At the DFT (PBEsol) level, MoWOsTe4 [P-1] shows an excess enthalpy over a mechanical mixture of P-1 Mo2OsTe4 and P-1 W2OsTe4 of -2.176 meV per atom.